Computed values

Q: What does HSE06 give for a (10-10) film of MgScCu2 (about 11 Å thick (on the ordered crystal's own axes), with Pd for the outermost Cu)?
A: The mean density of states in a window of roughly ±0.2 eV centred on E_F is 0.497 states/eV per atom.

Q: What does PBEsol+D3 give for a (110) slab of Be2SeTe in I-42d (11.4 Å slab)?
A: The ionization potential (IP) is 5.6 eV.

Q: What does MACE-MPA-0 (machine-learned potential) give for a neutral cobalt vacancy (V_Co) (site 5 of 7) in Co7Ge2PdSi2 in Pm (supercell size: 24 atoms, reference: pure elements)?
A: The E_f is 1.2 eV.

Q: What does r2SCAN+rVV10 give for intermetallic FeRh5Ga4 in P4/mmm?
A: The net magnetization is 0.4 μB/atom.